With DFT (r2SCAN), we obtain for N migration by the interstitial mechanism in WSi2 (I4/mmm) (remark: not checked against measurements) an E<sub>m</sub> (3D diffusion, without ZPE) of 1.56 eV and a zero-point-corrected energy barrier to three-dimensional migration of 1.51 eV. Calculations on I hopping between interstitial positions in TiAlN<sub>2</sub> (I4<sub>1</sub>/amd, no. 141) (in its equilibrium configuration I kicks out a host N atom and occupies its site) with DFT (r2SCAN) (remark: not checked against measurements; the small cell strains the interstitial, raising its energy; the small cell strains the saddle, raising its energy; a lower path may have been missed; reaching this path from the most stable site may cost more) yield an E<sub>m</sub> (3D diffusion, without ZPE) of 4.25 eV and a zero-point-corrected energy barrier to three-dimensional migration of 4.24 eV. With RPBE, we obtain for B hopping between interstitial positions in Ni (Fm-3m, no. 225) (ferromagnetic state) (remark: this method missed its lab check on diffusivities) an E<sub>m</sub> (3D diffusion, without ZPE) of 1.38 eV and a zero-point-corrected energy barrier to three-dimensional migration of 1.35 eV. Calculations on C hopping between interstitial positions in RuO<sub>2</sub> (P4<sub>2</sub>/mnm, no. 136) with DFT (r2SCAN) (remark: not checked against measurements; run without spin, though r2SCAN would give the crystal moments; one hop wasn't confirmed by a DFT saddle, so a barrier may be higher) yield an E<sub>m</sub> (3D diffusion, without ZPE) of 1.39 eV and a zero-point-corrected energy barrier to three-dimensional migration of 1.36 eV. Calculations on O hopping between interstitial positions in WN (Pm-3m, no. 221) (in its equilibrium configuration O kicks out a host N atom and occupies its site) with DFT (r2SCAN) (remark: not checked against measurements; the lowest interstitial has a host atom off its site, which may take a high barrier to reach; in the undisturbed crystal it would dissolve less, bind to vacancies much more strongly and perhaps move faster; the barrier for three-dimensional diffusion is at rougher settings; one hop wasn't confirmed by a DFT saddle, so a barrier may be higher; a lower path may have been missed; reaching this path from the most stable site may cost more) yield an E<sub>m</sub> (3D diffusion, without ZPE) of 5.87 eV and a zero-point-corrected energy barrier to three-dimensional migration of 5.87 eV. With DFT (r2SCAN), we obtain for O hopping between interstitial positions in TiTaN<sub>2</sub> (I4<sub>1</sub>/amd, no. 141) (O kicks out N and takes its lattice site en route) (remark: not checked against measurements; the real crystal is probably full of vacancies, unlike this ideal one) an E<sub>m</sub> (3D diffusion, without ZPE) of 1.05 eV and a zero-point-corrected energy barrier to three-dimensional migration of 1.02 eV. With DFT (r2SCAN), we obtain for C hopping between interstitial positions in CoTi (Pm-3m, no. 221) (remark: not checked against measurements; run without spin, though r2SCAN and PBEsol would make the crystal ferromagnetic; the whole cell distorts at a saddle, so it may depend much on the cell's size; reaching this path from the most stable site may cost more) an E<sub>m</sub> (3D diffusion, without ZPE) of 1.22 eV and a zero-point-corrected energy barrier to three-dimensional migration of 1.18 eV. With DFT (r2SCAN), we obtain for Br hopping between interstitial positions in VSi<sub>2</sub> (P6<sub>2</sub>22, no. 180) (in its equilibrium configuration Br kicks out a host Si atom and occupies its site) (remark: not checked against measurements; the lowest interstitial has a host atom off its site, which may take a high barrier to reach; in the undisturbed crystal it would dissolve less, bind to vacancies much more strongly and perhaps move faster; the small cell strains the saddle, raising its energy) an E<sub>m</sub> (3D diffusion, without ZPE) of 1.86 eV and a zero-point-corrected energy barrier to three-dimensional migration of 1.86 eV. With PBEsol on rescaled r2SCAN geometries, we obtain for P hopping between interstitial positions in MoSi<sub>2</sub> (I4/mmm, no. 139) (P kicks out Si and takes its lattice site en route) (remark: not checked against measurements) an E<sub>m</sub> (3D diffusion, without ZPE) of 1.59 eV and a migration energy E<sub>m</sub> for three-dimensional diffusion including r2SCAN ZPE of 1.58 eV. Calculations on Ar hopping between interstitial positions in Ni<sub>3</sub>Si (Pm-3m, no. 221) (in its equilibrium configuration Ar kicks out a host Si atom and occupies its site) with RPBE on rescaled r2SCAN geometries (remark: not checked against measurements; the lowest interstitial has a host atom off its site, which may take a high barrier to reach; in the undisturbed crystal it would dissolve less, bind to vacancies more strongly and perhaps move faster; the small cell strains the interstitial, raising its energy; the small cell strains the saddle, raising its energy; reaching this path from the most stable site may cost more) yield an E<sub>m</sub> (3D diffusion, without ZPE) of 0.69 eV and a migration energy E<sub>m</sub> for three-dimensional diffusion including r2SCAN ZPE of 0.69 eV. Calculations on Ar migration by the interstitial mechanism in Mo3Al (Pm-3n) with RPBE on rescaled r2SCAN geometries (remark: not checked against measurements) yield an E<sub>m</sub> (3D diffusion, without ZPE) of 0.42 eV and a migration energy E<sub>m</sub> for three-dimensional diffusion including r2SCAN ZPE of 0.41 eV. With PBEsol on rescaled r2SCAN geometries, we obtain for Cl hopping between interstitial positions in Ti<sub>2</sub>N (P4<sub>2</sub>/mnm, no. 136) (in its equilibrium configuration Cl kicks out a host N atom and occupies its site) (remark: not checked against measurements; the lowest interstitial has a host atom off its site, which may take a high barrier to reach; in the undisturbed crystal it would dissolve less, bind to vacancies more strongly and perhaps move faster; reaching this path from the most stable site may cost more) an E<sub>m</sub> (3D diffusion, without ZPE) of 2.81 eV and a migration energy E<sub>m</sub> for three-dimensional diffusion including r2SCAN ZPE of 2.80 eV.